Computed values

Pb7S4Se3 (P1), I substituting for Se (site 2 of 3), 1 in 6
functional: WC
theoretical largest gap near E$_{F}$: 0.248 eV
theoretical HOMO-LUMO gap: 0.000 eV

Fe4PdNi7 (P-1)
functional: DFT (PBEsol)
density of electronic states g(E) within roughly 0.4 eV on either side of the Fermi level: 1.014 states/eV per atom
spin polarization P close to the Fermi level: -53.99 %
Voigt–Reuss–Hill shear modulus: 89.62 GPa
VRH Young's modulus: 235.7 GPa
maximum spin magnetic moment on a single atom: 2.696 μ_B
Hill-averaged Poisson ratio: 0.315

HfNi$_{7}$As$_{2}$ (No. 139)
functional: PBEsol+DMFT
long-time d-shell moment in the paramagnet (maximum over sites): 0.115 μ_B
largest unscreened (instantaneous) d-shell local moment: 1.011 μ_B
QP mass enhancement: 1.337

Y$_{3}$Co$_{2}$ (No. 164)
functional: PBEsol+DMFT
theoretical band-gap energy: 0.00 eV

Ag$_{3}$GeS$_{4}$ (No. 31), (110) surface, 10.2 Å film
functional: vdW-DF-cx
ionisation energy: 5.71 eV

Sc$_{5}$Sb$_{4}$S (No. 139), (001) surface, 14.2 Å film
functional: v2-sregTM
work function: 4.08 eV

Ru2Ir3Co2 (C2/m), (001) surface, 15.6 Å film
functional: PET-OMat-S (machine-learned potential)
E$_{surf}$: 2.62 J/m2

Ba$_{3}$SrTa$_{4}$Ir$_{4}$ (No. 107)
functional: r2SCAN meta-GGA
density of electronic states g(E) within roughly 0.4 eV on either side of the Fermi level: 0.817 states/eV per atom
mixing energy relative to SrTaIr and BaTaIr in the P4/nmm structure: 2.556 meV atom⁻¹

Mg5In6Al (Immm)
functional: BEEF-vdW
remark: doubtful: it includes the strain energy of another functional's geometry
heat of formation: -0.01 eV per atom

V$_{3}$WMo$_{4}$ (No. 123), neutral Va$_{W}$, 32-atom cell
functional: r2SCAN meta-GGA
average outward breathing displacement of the defect's nearest neighbours: -0.077 Å
maximum atomic displacement in the host lattice: 0.077 Å

Au$_{6}$Ag$_{2}$Zn$_{3}$ (No. 12), (100) surface, 4.6 Å film
functional: HSE06 hybrid DFT
density of electronic states g(E) within roughly 0.2 eV on either side of the Fermi level: 0.217 states/eV per atom

SnZnGe$_{2}$O$_{6}$ (No. 15), (010) surface, 10.2 Å film
functional: rev-vdW-DF2
theoretical band-gap energy: 2.01 eV

Sr$_{3}$ZnN (No. 166), Ni$_{Zn}$, 1 in 7
functional: r2SCAN meta-GGA
density of electronic states g(E) within roughly 0.4 eV on either side of the Fermi level: 0.687 states/eV per atom

SnSb$_{2}$Te$_{4}$ (No. 166), Ga$_{Sn}$, 25% Ga
functional: r2SCAN+rVV10
cell parameter a: 4.300 Å
unit-cell edge length c: 41.68 Å
⟨d$_{NN}$⟩ (dopant site, 6-fold coordination): 3.039 Å
relative change in mean atomic volume: -2.515 %

Ag3Cu7 (Pmmm)
functional: DFT (PBEsol)
wavenumber of the lowest-lying optical phonon at the Brillouin zone centre (negative if imaginary): 58.12 cm-1

Sr$_{2}$IrZn (No. 160)
functional: DFT-LDA
density of electronic states g(E) within roughly 0.4 eV on either side of the Fermi level: 0.584 states/eV per atom

MnBiS$_{2}$Cl (No. 62), (010) surface, 3.8 Å film
functional: r2SCAN meta-GGA
remark: not the ground state
E$_{vac}$ − E$_{CBM}$: 4.09 eV

Ag$_{4}$TiSe$_{4}$ (No. 82), Te$_{Se}$, 1 in 20
functional: DFT (PBEsol)
cell parameter a: 6.090 Å
unit-cell edge length c: 11.66 Å
⟨d$_{NN}$⟩ (dopant site, 5-fold coordination): 2.709 Å
relative change in mean atomic volume: 0.804 %

CaMoO4 (I41/amd), neutral Ca vacancy, 48-atom cell
functional: r2SCAN meta-GGA
average outward breathing displacement of the defect's nearest neighbours: 0.100 Å
maximum atomic displacement in the host lattice: 0.113 Å

La$_{10}$In$_{3}$Sb$_{3}$ (No. 189), neutral V$_{In}$, 32-atom cell
functional: DFT (PBEsol)
density of electronic states g(E) within roughly 0.4 eV on either side of the Fermi level: 1.185 states/eV per atom

LuLaO2 (R-3m), (11-20) surface, 5.1 Å film
functional: r2SCAN meta-GGA
work function: 2.92 eV

SnGeSe3 (P-31m), sheet, 2 layers
functional: r2SCAN+rVV10
average distance from each atom to its closest neighbor: 2.465 Å
z$_{max}$ − z$_{min}$ of the atomic positions: 10.51 Å
average layer spacing d$_{avg}$: 6.767 Å

Ba$_{2}$In$_{2}$Bi$_{2}$P (No. 12), (010) surface, 6.5 Å film
functional: r2SCAN meta-GGA
E$_{surf}$: 0.58 J/m2

Pd$_{3}$V$_{2}$S$_{8}$ (No. 164), sheet, 2 layers
functional: HSE06+D3
theoretical smallest direct gap: 2.511 eV